First-principles data

compound & symmetry & case & method & atomic volume [Å³ per atom] \\
\hline
ordered PbSe$_{0.5}$S$_{0.5}$ & P4/mmm & +2.4% [001] uniaxial strain & PBE & 29.2 \\